1. PbCsBr₃ (R-3c, #167), -1.5% biaxial strain parallel to (0001): LDA lowest optical phonon at the zone centre (negative if imaginary) -26.02 cm⁻¹
2. Pt4Si3Ge (Pm), -3% uniaxial strain along [001]: vdW-DF-cx computed band gap 0.00 eV
3. Al₇P₆Sb (R3m, #160): PBEsol formation energy -0.48 eV/atom
4. NaZnCdGaO4 (I-4): WC (remark: doubtful: it relaxed to a cell whose proportions differ from the given one's by over 8%) longitudinal speed of sound in a polycrystal 4.794 km/s, transverse speed of sound in a polycrystal 2.257 km/s, elastic Debye temperature 319.6 K
5. AuSr₂O₂Br (R-3m, #166): PBEsol lowest optical phonon at the zone centre (negative if imaginary) 52.95 cm⁻¹, mean electronic relative permittivity 4.006, long-wavelength refractive index (mean over directions) 2.001, birefringence (extraordinary less ordinary index) -0.006
6. TaHfO₄ (I4₁md, #109): LDA computed band gap 0.00 eV
7. SnPAsO₆ (P312, #149): HSE06 formation energy -1.50 eV/atom
8. SrIrRh (Imma): MACE-MPA-0 (machine-learned potential) volume 19.5 Å³/atom
9. BaAgSn (P4/nmm): HSEsol volume 30.6 Å³/atom
10. ZrTa₃N₄ (P-6m2, #187): PBEsol formation energy -1.37 eV/atom
11. Ti2Co3Al (Cmmm): rVV10 magnetic moment 0.33 μB/atom
12. stannite Cu2ZnSiS4 (I-42m): vdW-DF2 electron effective mass 0.17 m_e
13. AgNi₄ (Immm, #71): EAM (force field) highest zone-centre vibration of the computed cell 283.6 cm⁻¹
14. Sr3AlO (Pm-3m): HSE06 density of states within about 0.4 eV of the Fermi level 0.584 states/eV per atom
15. TiNb₂SiC₄ (P3m1, #156), [11-20] axis strained uniaxially by +1.6%: SevenNet-l3i5 (machine-learned potential) lowest optical phonon at the zone centre (negative if imaginary) 85.63 cm⁻¹
16. chalcopyrite ZnSiN₂: r²SCAN+D3(BJ) hole mass (harmonic mean over directions) 1.185 m_e
17. β-W, -1.2% biaxial strain parallel to (110): HSE06 density of states within about 0.2 eV of the Fermi level 0.261 states/eV per atom, energy relative to the unstrained cell 7.861 meV/atom, mean in-plane stress, positive in tension -6.685 GPa
18. Pt₅Mn (Cmmm, #65), +1% biaxial strain parallel to (010): HISS (remark: doubtful) volume 15.2 Å³/atom
19. ordered Pd₃AuMg₁.₅Cd₀.₅ (I4mm, #107): rev-vdW-DF2 (remark: doubtful: it includes the strain energy of another functional's geometry) formation energy -0.49 eV/atom
20. ZnCuAg₂ (P4mm, #99): PBEsol elastic constant C13 121.1 GPa, elastic constant C33 133.1 GPa, elastic constant C44 70.41 GPa, Drude plasma energy (mean over directions) 8.604 eV, Drude plasma energy (in the basal plane) 8.795 eV, Drude plasma energy (along c) 8.207 eV
21. CaGaPO (P3m1): RPA@r²SCAN formation energy -1.81 eV/atom
22. ordered Zn₁.₅Hg₀.₅WO₄ (P1, #1), [001] axis strained uniaxially by -1.2%: PBEsol volume 13.7 Å³/atom
23. NiPd3Zn4As4 (P-43m): LAK computed band gap 0.00 eV
24. Mg2TiRh4In (P4/mmm): PET-OMat-S (machine-learned potential) (remark: without LO-TO splitting) highest zone-center phonon 324 cm-1